Computed values

Rh growth on Rh(111) by thermal ALD with the Rh(C2H4)2(acac)–NH3–H2 pulsing sequence (doses: 10 Pa for 2 s then 100 Pa for 10 s then 100 Pa for 10 s, with 5 s purges, acac: acetylacetonate) was studied in a mean-field microkinetic model on optB88-vdW//rev-vdW-DF2 (worse than guessing on published processes) (remark: this model missed its lab check; the model has no sink for the precursor's carbon, so any that stays limits growth; no sign that the precursor is stable), where its highest temperature of the ALD window, scanned from 50 to 400 °C equals 400 °C.
thermal atomic layer deposition of Ir on Ir(211) from Ir(acac)(CO)2 and H2O, with the metal precursor dosed first (doses: 10 Pa for 2 s then 100 Pa for 10 s, with 5 s purges, acac: acetylacetonate) was studied in a mean-field microkinetic model on RPBE//rev-vdW-DF2 (worse than guessing on published processes) (remark: this model missed its lab check; every site acts as a step edge in the model; the precursor already loosens a ligand as it lands; the model has no sink for the precursor's carbon, so any that stays limits growth; no sign that the precursor is stable), where its highest temperature of the ALD window, scanned from 50 to 400 °C equals 400 °C.
Within a mean-field microkinetic model on optB88-vdW//rev-vdW-DF2 (worse than guessing on published processes), thermal ALD of Mo on Mo(321) from Mo(C6H6)2, then O2 (doses: 10 Pa for 2 s then 100 Pa for 10 s, with 5 s purges) (remark: this model missed its lab check; every site acts as a step edge in the model; the precursor already loosens a ligand as it lands; the model has no sink for the precursor's carbon, so any that stays limits growth; no sign that the precursor is stable; saturation is unsure, as dense layers rebuild the surface) is found to have a highest temperature of the ALD window, scanned from 50 to 400 °C of 400 °C.
Within a mean-field microkinetic model on r²SCAN+rVV10//rev-vdW-DF2 (worse than guessing on published processes), thermal ALD of Ru on Ru(10-15) from Ru(acac)2(CO)2, then HCOOH (doses: 10 Pa for 2 s then 100 Pa for 10 s, with 5 s purges, acac: acetylacetonate) (remark: this model missed its lab check; every site acts as a step edge in the model; the precursor already loosens a ligand as it lands; the model has no sink for the precursor's carbon, so any that stays limits growth; no sign that the precursor is stable) is found to have a highest temperature of the ALD window, scanned from 50 to 400 °C of 400 °C.
Within a mean-field microkinetic model on rev-vdW-DF2 (worse than guessing on published processes), thermal MoSi2 ALD (MoF5 → SiH4) on the Si-terminated (10-11) face of hexagonal-phase MoSi2 (doses: 10 Pa for 2 s then 100 Pa for 10 s, with 5 s purges) (remark: this model missed its lab check; some by-products' volatility is assumed; saturation is unsure, as dense layers rebuild the surface; a dose's limit may be the assumed depth at some temperatures) is found to have a highest temperature of the ALD window, scanned from 50 to 400 °C of 400 °C.
Co(tmeda)Cl2/SiH3CH3 thermal ALD of CoSi2 on Si-terminated CoSi2(111) (doses: 10 Pa for 2 s then 100 Pa for 10 s, with 5 s purges, tmeda: tetramethylethylenediamine) was studied in a mean-field microkinetic model on r²SCAN+rVV10//rev-vdW-DF2 (worse than guessing on published processes) (remark: this model missed its lab check; growth from the precursor alone may be false; the precursor already loosens a ligand as it lands; the model has no sink for the precursor's carbon, so any that stays limits growth; no sign that the precursor is stable; some by-products' volatility is assumed; saturation is unsure, as dense layers rebuild the surface; the window has gaps; a dose's limit may be the assumed depth at some temperatures), where its highest temperature of the ALD window, scanned from 50 to 400 °C equals 400 °C.
thermal ALD of NiSi on Ni/Si-terminated NiSi(111) using NiCl2(tmeda) followed by SiH2Cl2 (doses: 10 Pa for 2 s then 100 Pa for 10 s, with 5 s purges, tmeda: tetramethylethylenediamine) was studied in a mean-field microkinetic model on optB88-vdW//rev-vdW-DF2 (worse than guessing on published processes) (remark: this model missed its lab check; growth from the precursor alone may be false; the model has no sink for the precursor's carbon, so any that stays limits growth; no sign that the precursor is stable; some by-products' volatility is assumed; a dose's limit may be the assumed depth at some temperatures), where its highest temperature of the ALD window, scanned from 50 to 400 °C equals 400 °C.
IrSi growth on Si-terminated IrSi(011) (unit cell with b < a < c) by thermal ALD with IrCl(CO)3, SiHCl3 and H2 dosed in that order (doses: 10 Pa for 2 s then 100 Pa for 10 s then 100 Pa for 10 s, with 5 s purges) was studied in a mean-field microkinetic model on rev-vdW-DF2 (worse than guessing on published processes) (remark: this model missed its lab check; growth from the precursor alone may be false; the model has no sink for the precursor's carbon, so any that stays limits growth; no sign that the precursor is stable; some by-products' volatility is assumed; rests on which adsorbates are assumed to crowd each other; a dose's limit may be the assumed depth at some temperatures), where its highest temperature of the ALD window, scanned from 50 to 400 °C equals 225 °C.